[r2SCAN] Ti2CN in #141, point defect Sn(Ti), chemically ordered alloy: Bader charge on Sn = 2.01 e, local magnetic moment on Sn = 0 μB, Ω_rel = 6.3 Å^3, minimum Sn-C distance = 2.18 Å, minimum Sn-N distance = 2.20 Å
[r2SCAN] amorphous In-Ga-O with In:Ga = 1:1, In atom (bonded to 5 O and 1 H; to 5 O without the defect; 2.12 Å from the defect) at an O vacancy holding two H (charge 0; as two H on metals; the missing O was bonded to 3 Ga; nearest metals Ga at 1.6 Å, Ga at 2.1 Å, Ga at 2.4 Å, In at 3.3 Å and Ga at 3.4 Å) (remark: not checked against measurements; a learned potential made the glass; includes a lasting rearrangement of the glass; with the core hole its sign may differ): initial-state ΔBE(In 1s) vs. the In mean in the defect-free film = 0.24 eV, In 1s binding energy shift without final-state effects, relative to the same atom in the absence of the defect = 0.31 eV